Compound, Method, Remark, Minimum Cu-Cu internuclear distance [Å]
Σ3 (110) twist grain boundary in fcc Cu, r2SCAN meta-GGA, a lower structure may exist, 2.36